Simulation summary

We ran PBEsol on rescaled r2SCAN geometries on (111) cleavage through a layer of substitutional Ni on Ir sites in Ir in Fm-3m (3.91 Ni atoms/nm² (1 per 4 primitive surface cells), charge-neutral supercell, cleaved between atomic layers 2.22 Å apart) (remark: not checked against measurements; may be of another magnetic state) and found that its relaxed work of separation W<sub>sep</sub> (both surfaces combined) is 5.30 J/m².
We ran HSE06 ΔSCF on r2SCAN+rVV10 geometries on a C atom (in C2H6Al; bonded to 3 H and Al; one of 2 alike) of reacted AlMe3 (split into C2H6Al (on O) and C2H6 (with CH3 from the slab, with no bond to the surface)) on α-cristobalite SiO2(101) with 4.9 OCH3 per nm² (coverage 0.61 per nm²) (remark: not checked against measurements; other products may be lower) and found that its C 1s core-level shift (CLS) referenced to C coordinated by 3 H and Al in the free AlMe3 molecule is -1.84 eV.